Simulation summary

| Formula | Space group | Method | Density [g/cm³] | Energy above competing phases [meV/atom] |
|---|---|---|---|---|
| V₂Mn₃O₈ | P4₃32 | r2SCAN+U | 4.24 | 7 |